Calculated properties

reaction TaH2Cp2* → TaH2(Cp)* + (Cp)* on N-terminated ε-TaN(10-11)
functional: rev-vdW-DF2
TS Ta···C distance (bond cleavage): 3.27 Å
transition-state imaginary-mode wavenumber with immobile slab atoms, sign dropped: 109 cm-1
net Bader charge of the adsorbate at the transition state: -0.42 e
ΔE_ZPE‡ for the forward reaction: -0.02 eV